First-principles data

compound & case & theory & remark & ¹⁷O quadrupole coupling constant (C_Q) [MHz] \\
\hline
amorphous InGaZnO4 (cooled at 3 K/ps) & O atom (bonded to 1 In, 1 Ga and 1 Zn; 3.73 Å from the defect) at interstitial H (charge -1; as H on metal; nearest metals Zn at 1.6 Å, Ga at 2.0 Å, Zn at 2.2 Å, Zn at 2.8 Å and Ga at 2.9 Å) & HSE06 on r2SCAN geometries & such values missed their lab check; a learned potential made the glass; usually not the lowest form at this charge & 4.77 \\